According to r2SCAN, AlBiS [Pnma] has a theoretical density of 5.524 g cm⁻³, a mean nearest-neighbour (NN) spacing of 2.462 Å, a lattice constant a of 16.30 Å, a length of lattice vector b of 3.658 Å, a c lattice constant of 5.406 Å and a ⟨d⟩ from the S site to its 3 NNs of 2.320 Å.